DFT results

formula, system, theory, remark, result
wurtzite gallium nitride, "Fe-for-Ga substitution adjacent to a Be-for-Ga substitution, charge -1, spin 5/2, about C1 symmetry, nucleus: Ga with 4 N at 1.93 to 1.97 Å, 3.12 Å from the atom with the most spin, mean of 2 alike", r2SCAN on HSE06 geometries, the isotropic part lacks core polarization; in a test radical the isotropic part was over 25% off the all-electron value, gallium-69 contact hyperfine constant 10.6 MHz; anisotropic part (A∥ − a_iso)/2 of the ⁶⁹Ga hyperfine interaction 1.15 MHz
amorphous Ga-Zn-O with Ga:Zn = 1:5, "O atom (neighbours Zn at 1.95 Å (which has 4 O), Zn at 1.95 Å (4 O), Zn at 1.98 Å (4 O), Zn at 2.06 Å (5 O)), melt-quench model no. 2, without defects, 1 eV smearing, energy calibration from the experimental ZnO peak position", LAK with a full core hole on r2SCAN geometries, not checked against measurements; a learned potential made the glass, "peak absorption cross section at the oxygen K edge (1st peak out of 4) 0.94 Mb; O K-edge XAS peak cross-section (peak 2 of 4) 1.00 Mb; O K-edge XANES peak cross-section (peak 3 of 4) 0.53 Mb; O K-edge NEXAFS peak height (absolute cross section, 4th of 4 peaks) 0.33 Mb"
α-cristobalite SiO₂(101) at 4.9 NH₂/nm², "etch step (*O)SiF3 + HF(g) + HF(g) → *OH + HF(g) + SiF4(g) (HF breaking the last Si-O back bond, with a second HF as the proton's relay; once the site has reacted with 2 HF), simulation cell of 1.63 nm²", HSE06-D3(BJ)//r2SCAN+rVV10 with a ωB97M-V cluster correction, "r2SCAN+rVV10 missed its lab check on barriers; a higher saddle may lie on the way; a lower path may exist; a proton is already shared or passed in the adsorbed state; other bonds change too; the surface is metastable, as it has a lower form", activation barrier relative to the adsorbed reactants 1.91 eV
hydroxylated hexagonal La₂O₃(0001) with a surface OH concentration of 10.0 × 10¹⁴ cm⁻², "surface O atom (bonded to 3 La, and to In of the adsorbate; 0.8 Å below the adsorbate-free surface's top heavy atom) beside the adsorbed product of the step O-H* + InMe3 → O-InMe2* + CH4, adsorbed at an areal density of 0.83/nm²", r2SCAN+rVV10, "one of several forms of this termination; the surface is metastable, as it has a lower form; the product may have lower forms", length of the shortest oxygen–lanthanum bond 2.43 Å; length of the longest oxygen–lanthanum bond 2.50 Å; substrate–adsorbate bond distance d(O–In) 2.11 Å
amorphous In-Ga-O with In:Ga = 2:1, "O atom (bonded to 3 In and 1 Ga at 1.82 to 2.56 Å), undefected host, quenched structure no. 5", r2SCAN with semicore states, such values missed their lab check; a learned potential made the glass, ¹⁷O quadrupolar coupling constant C_Q 3.65 MHz
4H-silicon carbide, "Si-on-C antisite adjacent to a B-for-C substitution, 4H polytype, charge 0, spin 1/2, on the quasi-cubic site of C and the quasi-cubic site of C, about C1 symmetry, nucleus: Si with 3 C at 1.87 to 1.88 Å and 1 Si at 2.20 Å, 4.91 Å from the atom with the most spin", r2SCAN on HSE06 geometries, -, local spin population from Voronoi analysis 0.058 electrons
reaction HI* → H* + I* on Al-terminated γ-TiAl(110) precovered with 7.3 I per nm², in-plane cell area 1.37 nm², optB88-vdW//rev-vdW-DF2, the same calculation in rev-vdW-DF2 missed its lab check on clean surfaces' barriers; the layer has a lower arrangement that the search missed; the surface itself rearranges; counts from the reactant's rearranged layer; the search may have missed a lower arrangement of the layer; may include a further rebuilding of the surface; the clean surface's value is doubtful, "TS energy shift, covered minus clean surface, gas-referenced 0.33 eV"
hydroxyl-covered monoclinic ZrO₂(1̄11) with a bridging OH density of 4.5 × 10¹⁴ cm⁻², "surface Zr atom (bonded to 5 O, and to O of the adsorbate; 1.2 Å below the adsorbate-free surface's top heavy atom) beside intact adsorbed CF3COOH, adsorbed at an areal density of 0.75/nm²", HSE06 ΔSCF on r2SCAN+rVV10 geometries, "its lab check passed, but had no case like this; its calibration, in a metal, may not carry over; at best metastable, as a reacted form is lower; a bond of the surface opens; less sure for a transition metal in a compound", "Zr 3d5/2 core ionization energy (relative to the vacuum level of the surface with no adsorbate, calibrated using one experimental peak) 186.48 eV"